{"formula": "MoVCaSrO6", "sg": "P2_1", "case": "wavelength: 633, thickness: 10", "xc": "r2SCAN", "colour coordinate a*": 35, "yellowness (b*)": 14, "C*": 38, "solar absorptance of a flat surface [%]": 56, "visible light transmission (VLT) at 10 nm film thickness [%]": 89, "width of the photon-energy interval showing hyperbolic behaviour [eV]": 0.33}
{"formula": "Tb3PS2", "sg": "Immm", "case": "wavelength: 555, thickness: 200", "xc": "PBEsol", "colour coordinate a*": 16, "yellowness (b*)": -12, "C*": 20, "solar absorptance of a flat surface [%]": 42, "visible light transmission (VLT) at 200 nm film thickness [%]": 3, "width of the photon-energy interval showing hyperbolic behaviour [eV]": 0.00}
{"formula": "Cu4MgLi7Ge4", "sg": "P-43m", "case": "wavelength: 633, thickness: 10", "xc": "PBEsol", "colour coordinate a*": -5, "yellowness (b*)": -32, "C*": 32, "solar absorptance of a flat surface [%]": 37, "visible light transmission (VLT) at 10 nm film thickness [%]": 75, "width of the photon-energy interval showing hyperbolic behaviour [eV]": 0.00}
{"formula": "Sc4Mg3O8", "sg": "R-3m", "case": "wavelength: 633, thickness: 10", "xc": "r2SCAN", "colour coordinate a*": 29, "yellowness (b*)": 6, "C*": 30, "solar absorptance of a flat surface [%]": 66, "visible light transmission (VLT) at 10 nm film thickness [%]": 94, "width of the photon-energy interval showing hyperbolic behaviour [eV]": 0.44}
{"formula": "C20H56Br", "sg": "C2", "case": "wavelength: 633, thickness: 10", "xc": "r2SCAN", "colour coordinate a*": 19, "yellowness (b*)": 34, "C*": 39, "solar absorptance of a flat surface [%]": 76, "visible light transmission (VLT) at 10 nm film thickness [%]": 99, "width of the photon-energy interval showing hyperbolic behaviour [eV]": 1.70}
{"formula": "Zr2CaN3", "sg": "P-3m1", "case": "wavelength: 633, thickness: 10", "xc": "PBEsol", "colour coordinate a*": -9, "yellowness (b*)": -12, "C*": 15, "solar absorptance of a flat surface [%]": 55, "visible light transmission (VLT) at 10 nm film thickness [%]": 72, "width of the photon-energy interval showing hyperbolic behaviour [eV]": 0.15}
{"formula": "Nb3LaO8", "sg": "Pmma", "case": "wavelength: 633, thickness: 10", "xc": "r2SCAN", "colour coordinate a*": 13, "yellowness (b*)": 1, "C*": 13, "solar absorptance of a flat surface [%]": 67, "visible light transmission (VLT) at 10 nm film thickness [%]": 89, "width of the photon-energy interval showing hyperbolic behaviour [eV]": 0.00}
{"formula": "Lu3AsSeS", "sg": "Imm2", "case": "wavelength: 633, thickness: 10", "xc": "r2SCAN", "colour coordinate a*": 30, "yellowness (b*)": -7, "C*": 31, "solar absorptance of a flat surface [%]": 43, "visible light transmission (VLT) at 10 nm film thickness [%]": 80, "width of the photon-energy interval showing hyperbolic behaviour [eV]": 0.00}
{"formula": "Ti2MgO4", "sg": "R3m", "case": "wavelength: 633, thickness: 10", "xc": "r2SCAN", "colour coordinate a*": 26, "yellowness (b*)": 29, "C*": 39, "solar absorptance of a flat surface [%]": 65, "visible light transmission (VLT) at 10 nm film thickness [%]": 97, "width of the photon-energy interval showing hyperbolic behaviour [eV]": 0.29}